Computed values

When the (11$\bar{2}$0) surface plane of CsLiSnCl$_{6}$ [P312] (13.0 Å thick film) is calculated with HSE06, the computed band gap is 3.00 eV. When NbTi$_{2}$Mo$_{2}$S$_{10}$ [Cm] is calculated with rVV10, the computed band gap is 0.00 eV. We ran HSE06 on the (010) surface plane of YRh$_{2}$Bi$_{2}$ [Pmmn] (7.1 Å thick film) and found that its computed band gap is 0.00 eV. When Ag$_{2}$HgGeS$_{3}$Te [Cm] is calculated with r2SCAN+D3(BJ), the computed band gap is 0.27 eV. When Pd$_{3}$Au$_{3}$Ag [P6$_{3}$/m] is calculated with BEEF-vdW, the computed band gap is 0.00 eV. When InGaAl4SbAs5 [Cm, No. 8] is calculated with PBEsol+D3, the computed band gap is 0.49 eV. We ran HSE06 on the (001) surface of MgPd2As [Pnma] (14.0 Å film) and found that its computed band gap is 0.00 eV. We ran HISS on the (100) surface plane of Cs$_{2}$CuMnCl$_{6}$ [I4/mmm] (3.6 Å thick film) and found that its computed band gap is 2.87 eV.